CsSrBi in No. 194; r2SCAN+rVV10; net magnetic moment μ 0.00 μ_B/atom
MgMnNi2 in Fm-3m; PBE; net magnetic moment μ 1.13 μ_B/atom
Mg₂Ni₃Be in No. 194; r2SCAN; net magnetic moment μ 0.00 μ_B/atom
Li3BO3 in Pnma; r2SCAN+rVV10; net magnetic moment μ 0.00 μ_B/atom
β-BiI in No. 12; r2SCAN+D4; net magnetic moment μ 0.00 μ_B/atom
Sb₂Po₂Te in No. 166; r2SCAN+D4; net magnetic moment μ 0.00 μ_B/atom
Cd₂UO₅ in No. 15; r2SCAN; net magnetic moment μ 0.00 μ_B/atom
TlAgCdSe₂ in No. 26; r2SCAN+rVV10; net magnetic moment μ 0.00 μ_B/atom
Cr₃O₄ in No. 71; r2SCAN; net magnetic moment μ 0.00 μ_B/atom
BaMn2N2 in P-3m1; r2SCAN+rVV10; net magnetic moment μ 0.00 μ_B/atom
Rh₆BeP₄ in No. 215; r2SCAN; net magnetic moment μ 0.00 μ_B/atom
Tl₂IBr in No. 141; r2SCAN; net magnetic moment μ 0.00 μ_B/atom
Sr2MnReO6 in P21/c; r2SCAN+rVV10; net magnetic moment μ 0.35 μ_B/atom [observed: saturation moment per atom 0.28 μB (double perovskite, 4.2 K, at 5 T)]
YMn₂Ru₄Si₂ in No. 139; r2SCAN; net magnetic moment μ 0.00 μ_B/atom
GaI₂Br in No. 14; r2SCAN+D4; net magnetic moment μ 0.00 μ_B/atom
Rb₃Ni₄F₁₂ in No. 123; r2SCAN; net magnetic moment μ 0.00 μ_B/atom